{"formula": "gaseous RhF(OH)⁻", "case": "anion of: fluoro(hydroxo)rhodium", "xc": "ωB97M-V//ωB97X-D3(BJ)", "multiplicity of the most stable spin state": 3}
{"formula": "gaseous MoO2", "case": "name: molybdenum dioxide", "xc": "ωB97M-V//ωB97X-D3(BJ)", "multiplicity of the most stable spin state": 3}
{"formula": "gaseous Si(NH2)3", "xc": "ωB97M-V//ωB97X-D3(BJ)", "lowest-energy spin multiplicity": 2}
{"formula": "gaseous IrCp(NH3)", "case": "name: ammine(cyclopentadienyl)iridium", "xc": "ωB97M-V//ωB97X-D3(BJ)", "multiplicity of the most stable spin state": 3}
{"formula": "gaseous Hf(NEt2)3⁺", "case": "rearranged, cation of: tris(diethylamido)hafnium", "xc": "ωB97M-V//ωB97X-D3(BJ)", "multiplicity of the most stable spin state": 1}
{"formula": "gaseous IrO2", "xc": "ωB97M-V//PBE0-D3(BJ)", "multiplicity of the electronic ground state": 2}
{"formula": "gaseous ZrCl(OEt)⁺", "case": "cation of: chloro(ethoxo)zirconium", "xc": "ωB97M-V//ωB97X-D3(BJ)", "multiplicity of the most stable spin state": 2}
{"formula": "gaseous MoCl4(NCMe)⁻", "case": "anion of: (acetonitrile)tetrachloromolybdenum", "xc": "ωB97M-V//ωB97X-D3(BJ)", "multiplicity of the most stable spin state": 4}